clean GaAs(111)A-2×2, reaction Zn(C2H5)2(g) → ZnC2H5* + C2H5* (dissociative adsorption; ZnC2H5 goes to the As atom and C2H5 to the Ga atom) at two bonded surface atoms (bare Ga and bare As), 1.66 nm² cell by r2SCAN+rVV10 (remark: not checked against measurements) => adsorption energy of the reactant before it reacts (negative values mean binding) -0.64 eV, reaction energy ΔE, separated reactants → product -2.00 eV
F-terminated Si(110) (one F per surface Si atom), etch step (*Si)(*SiF)SiF2 + H(g) → (*SiF)SiHF2 + *Si• (H• breaking the Si-Si back bond; once the site has reacted with 1 F2), 1.25 nm² cell by r2SCAN+rVV10 (remark: its k-points omit Γ, so the gap may be too wide) => theoretical energy gap E_g of the thin slab with its surface states prior to the reaction 2.02 eV, theoretical gap between the highest occupied and lowest unoccupied levels of the thin slab, surface states included, after the step and loss of any gaseous product 1.18 eV